- TaTe$_{4}$ (C2/c, No. 15), Al$_\text{Ta}$ center, 1 in 6: PET-OMat-S (machine-learned potential) substitution energy 1.4 eV
- Sc3AlN2 (P63/mmc), As substituting for N, 1 in 16: DFT (LDA) average DOS within approximately ±0.4 eV of the Fermi level 0.401 states/eV per atom